Computed values

vdW-DF2 run on WTi5N3 in P3m1 finished: D(E) averaged from about 0.2 eV below to about 0.2 eV above EF = 0.870 states/eV per atom
rVV10 run on CHfInNb in P-3m1 finished: D(E) averaged from about 0.2 eV below to about 0.2 eV above EF = 0.296 states/eV per atom
GGA-PBEsol run on Ag2IrPd5 in P2/m finished: D(E) averaged from about 0.2 eV below to about 0.2 eV above EF = 1.236 states/eV per atom, shear modulus (VRH average) = 68.19 GPa, Young's modulus E in the Hill approximation = 183.4 GPa, Poisson's ratio from the Hill-averaged bulk and shear moduli = 0.344, longitudinal sound velocity vl (polycrystalline) = 4.685 km s⁻¹, transverse acoustic velocity vT in polycrystalline form = 2.282 km s⁻¹
HSE run on Cu3TaTi2 in P2/m, with the lattice vectors of Ti2TaAl3 finished: D(E) averaged from about 0.2 eV below to about 0.2 eV above EF = 0.906 states/eV per atom
GGA-PBEsol run on Co2NiRu2 in P2/m, -3% isotropic strain within the (001) plane finished: D(E) averaged from about 0.2 eV below to about 0.2 eV above EF = 1.196 states/eV per atom, spin polarisation in the vicinity of the Fermi level = -24.67 %, maximum local spin moment = 1.721 μB, E_strain = 42.28 meV atom⁻¹, average in-plane stress (tensile positive) = -20.64 GPa
MS0 run on AlAs2LaNi2 in P-3m1 finished: D(E) averaged from about 0.2 eV below to about 0.2 eV above EF = 0.132 states/eV per atom
HSE run on SnTe2 in P-3m1 finished: D(E) averaged from about 0.2 eV below to about 0.2 eV above EF = 0.530 states/eV per atom, average Fermi velocity = 8.800 10⁵ m/s
HISS run on TaMoAsP in Imm2 finished: D(E) averaged from about 0.2 eV below to about 0.2 eV above EF = 0.269 states/eV per atom, average Fermi velocity = 6.256 10⁵ m/s